Cu₂CdSnSe₃Te (space group Ama2, orthorhombic); GGA-PBEsol; energy relative to the Cm order: 5.358 meV/atom
CoAgAu₅ (space group R3m, rhombohedral); EAM (force field); bulk modulus: 159 GPa
Gd₂Zn₂In (space group P4/mbm, tetragonal), on the lattice of Gd2Cu2In; GGA-PBEsol; density of states within about 0.2 eV of the Fermi level: 0.639 states/eV per atom; spin polarisation near the Fermi level: -12.40 %; largest spin moment on one atom: 7.140 μB
PtSCl₂ (space group P1̄, triclinic); rev-vdW-DF2; volume: 23 Å³ per atom